First-principles data

MACE-MPA-0 (machine-learned potential) predicts that ordered Na0.5Li0.5Ta0.75Nb0.25O3 (R3) (remark: doubtful: the cell and its end members may not have kept one structure) has an E_mix (ref. NaLiNb2O6 and NaLiTa2O6, both R3) of -1.481 meV/atom.